Task: estimate the HSE result for CdZnSi2As4 in I-4.
Answer: theoretical lowest direct bandgap 1.69 eV and theoretical E<sub>g</sub>^SOC 1.63 eV

Task: estimate the r2SCAN+rVV10 result for C<sub>4</sub>H<sub>10</sub>NO<sub>5</sub>P in P-1.
Answer: theoretical lowest direct bandgap 6.57 eV

Q: What does HSE give for Fr<sub>2</sub>BeH<sub>4</sub> in Pnma?
A: The theoretical lowest direct bandgap is 5.10 eV, the theoretical E<sub>g</sub>^SOC is 5.01 eV and the theoretical lowest direct energy gap with spin–orbit effects is 5.05 eV.

Q: What does r2SCAN+U give for K<sub>4</sub>TlPu<sub>3</sub>O<sub>12</sub> in I4/m?
A: The theoretical lowest direct bandgap is 1.08 eV and the theoretical E<sub>g</sub>^SOC is 0.84 eV.